Computed values

| Compound | Space group | System | Theory | Remark | Result | observed |
|---|---|---|---|---|---|---|
| Pb3HfZr2O9 | Cmmm | - | DFT (PBEsol) | doubtful | hole effective mass m_h* harmonically averaged over directions 0.503 m0 | - |
| S3SeZr2 | - | 2D slab | DFT-LDA | - | electron affinity (EA) 5.57 eV | - |
| HfN5Zr4 | C2/m, #12 | - | DFT (PBE) | - | cell length a 10.77 Å; cell length b 3.235 Å; c-axis lattice parameter 7.947 Å; mass density 8.457 g/cm³; nearest-neighbor distance averaged over all atoms 2.269 Å; interaxial angle β in the conventional cell 119.6 deg | - |
| rhombohedral Al4C3 | R-3m | +1.5% biaxial strain in the (0001) plane | DFT (PBE) | - | hole effective mass m_h* harmonically averaged over directions 0.695 m0; energy difference ΔE with respect to the unstrained lattice 6.535 meV per atom; average in-plane stress (tensile positive) 5.851 GPa | - |
| RuFe2Pt | P4/mmm | - | DFT-LDA | - | electronic DOS in a window of about ±0.4 eV centered on the Fermi energy 1.141 states/eV per atom; largest local magnetic moment (spin contribution) 2.403 μ_B | - |
| Co4FeNi3 | P-4m2, #115 | - | MEAM (force field) | without LO-TO splitting | highest optical phonon frequency at Γ 306 cm^-1 | - |
| defect chalcopyrite HgGa2Te4 | I-4 | - | DFT (PBEsol) | - | computed VBM–CBM gap 0.71 eV | - |
| Se2Sn | I-42d, #122 | - | HSE06 hybrid DFT | - | computed minimum vertical band gap 1.934 eV | Se2Sn (phase not stated): smallest direct gap 1.97 eV (single crystal, 77 K, allowed direct transitions, n-type, optical absorption) |